Calculated properties

Crystal, Symmetry, System, Theory, Remark, Result
1T-nickel ditelluride, -, uniaxially strained by -3% along [0001], PBE+D3(BJ), doubtful, E_strained − E_unstrained 4.686 meV atom⁻¹
ordered Hf0.25Zr0.25Ti0.5O2, #25, uniaxially strained by +2.4% along [001], PBEsol, -, E_strained − E_unstrained 2.822 meV atom⁻¹; σ_uniaxial (tensile > 0) 3.006 GPa
ordered W0.5Mo0.5Al5, #149, [11-20]–[1-100] shear strain: +6.75%, PBE, doubtful, E_strained − E_unstrained 18.56 meV atom⁻¹
monoclinic barium bismuthate, #12, "(010) biaxial strain, ε = +1.2%", r²SCAN, -, E_strained − E_unstrained 2.953 meV atom⁻¹; direction-averaged in-plane stress σip (positive for tension) 2.553 GPa
α-sodium cobalt oxide, -, uniaxially strained by +2.4% along [1-100], vdW-DF2, -, E_strained − E_unstrained 4.543 meV atom⁻¹; σ_uniaxial (tensile > 0) 5.857 GPa
YBiV2O8, #119, "(110) biaxial strain, ε = -1.5%", PBEsol, -, E_strained − E_unstrained 3.365 meV atom⁻¹; direction-averaged in-plane stress σip (positive for tension) -2.524 GPa
ordered Ba0.5Sr0.5TiO3, #38, "+4.5% biaxial strain parallel to (001), zero out-of-plane strain", rigid-ion Morse (force field), doubtful, E_strained − E_unstrained 55.72 meV atom⁻¹; direction-averaged in-plane stress σip (positive for tension) 14.29 GPa
TiIr3O8, #65, uniaxially strained by -2% along [001], PBEsol, -, E_strained − E_unstrained 4.530 meV atom⁻¹; σ_uniaxial (tensile > 0) -6.595 GPa
perovskite-type GdRh3B, -, uniaxially strained by -3.6% along [001], MACE-MPA-0 (machine-learned potential), -, E_strained − E_unstrained 14.80 meV atom⁻¹; σ_uniaxial (tensile > 0) -8.928 GPa
AuCuSn2, #164, uniaxially strained by +1.2% along [0001], PET-OMat-S (machine-learned potential), -, E_strained − E_unstrained 1.010 meV atom⁻¹; σ_uniaxial (tensile > 0) 0.936 GPa
ordered MoS1.5Se0.5, #156, uniaxially strained by +1% along [11-20], GFN1-xTB (tight binding), doubtful: it relaxed to a cell whose proportions differ from the given one's by over 8%, E_strained − E_unstrained 0.758 meV atom⁻¹; σ_uniaxial (tensile > 0) 1.284 GPa
demicheleite-(Br) (BiSBr), Pnma, +3.6% uniaxial strain along [010], PBE+D3(BJ), -, E_strained − E_unstrained 4.600 meV atom⁻¹; σ_uniaxial (tensile > 0) 1.506 GPa
PdNiSi, #156, uniaxially strained by +1% along [1-100], SevenNet-l3i5 (machine-learned potential), -, E_strained − E_unstrained 0.224 meV atom⁻¹; σ_uniaxial (tensile > 0) 0.505 GPa
ordered Mg0.5Zn0.5O, #115, "+1% biaxial strain parallel to (001), zero out-of-plane strain", WC, -, E_strained − E_unstrained 1.350 meV atom⁻¹; direction-averaged in-plane stress σip (positive for tension) 2.768 GPa
cassiterite (stannic oxide), -, "+3% biaxial strain parallel to (001), zero out-of-plane strain", PET-OMat-S (machine-learned potential), -, E_strained − E_unstrained 21.77 meV atom⁻¹; direction-averaged in-plane stress σip (positive for tension) 8.404 GPa
wurtzite copper iodide, -, uniaxially strained by +0.8% along [0001], LDA, -, E_strained − E_unstrained 0.330 meV atom⁻¹; σ_uniaxial (tensile > 0) 0.514 GPa
TaMnCoAl, #216, uniaxially strained by +0.75% along [110], PW91, -, E_strained − E_unstrained 0.669 meV atom⁻¹; σ_uniaxial (tensile > 0) 2.274 GPa
ordered AlSb0.25P0.25As0.5, #6, uniaxially strained by +1.5% along [001], GFN1-xTB (tight binding), -, E_strained − E_unstrained 1.095 meV atom⁻¹; σ_uniaxial (tensile > 0) 1.061 GPa
Fe2CoPt, Amm2, +3% uniaxial strain along [001], EAM (force field), -, E_strained − E_unstrained 1.089 meV atom⁻¹; σ_uniaxial (tensile > 0) -2.219 GPa
Sr2MgReO6, #225, [001]–[110] shear strain: +2.4%, MACE-MPA-0 (machine-learned potential), -, E_strained − E_unstrained 1.583 meV atom⁻¹; τ 1.653 GPa
ordered Sn0.5Ge2.5N4, #6, "(001) biaxial strain, ε = -2.4%", r²SCAN, -, E_strained − E_unstrained 15.01 meV atom⁻¹; direction-averaged in-plane stress σip (positive for tension) -7.449 GPa
Mn4HgPb, #187, "+2.4% biaxial strain parallel to (10-10), zero out-of-plane strain", SevenNet-0 (machine-learned potential), -, E_strained − E_unstrained 8.280 meV atom⁻¹; direction-averaged in-plane stress σip (positive for tension) 2.869 GPa
silicon, #12, "(001) biaxial strain, ε = +0.8%", modified Tersoff (force field), -, E_strained − E_unstrained 1.363 meV atom⁻¹; direction-averaged in-plane stress σip (positive for tension) 1.303 GPa
PtPdNi2Si4, #6, "(010) biaxial strain, ε = +2%", SevenNet-0 (machine-learned potential), -, E_strained − E_unstrained 2.668 meV atom⁻¹; direction-averaged in-plane stress σip (positive for tension) 1.580 GPa